Calculated properties

LDA run on Ag3GaAl2 in Pmmn, (010) surface, 17.5 Å film finished: calculated energy band gap = 0.00 eV